compound; symmetry; system; functional; remark; specific surface energy [J/m²]
rhombohedral Ba₂NiP (112̄0) surface; R3m, #160; 6.1 Å film; DFT-HSE06; doubtful: it includes the strain energy of another functional's geometry; 0.43
KSnBr3; Cmcm; (100) surface, 6.4 Å film; HISS; doubtful: it includes the strain energy of another functional's geometry; 0.18
orthorhombic CsBeF₃ (100) surface; P2₁2₁2₁, #19; 7.2 Å film; DFT-r2SCAN; -; 0.27
NaTl2AlF6; Fm-3m; (110) surface, 11.7 Å film; r²SCAN+rVV10; -; 0.52
Ag2Te2S; C2/m; (010) surface, 8.5 Å film; DFT-r2SCAN; -; 0.32
trigonal MgPbSnS₃ (112̄0) surface; P3m1, #156; 7.9 Å film; SCAN+rVV10; doubtful: it includes the strain energy of another functional's geometry; 0.34
YRuSi; Pnma; (010) surface, 8.6 Å film; r²SCAN+rVV10; doubtful: it includes the strain energy of another functional's geometry; 1.95
orthorhombic Pd₂Ge₃ (001) surface; Pnma, #62; 6.3 Å film; optB88-vdW; doubtful: it includes the strain energy of another functional's geometry; 1.06